DFT results

HSE03 run on BiSb3S2Te4 (010) (space group #8), thickness t = 6.3 Å (remark: doubtful: the cells may differ in a second way, such as a distortion that only some of them made, so their differences needn't come from the stated change) finished: CBM depth below vacuum = 4.44 eV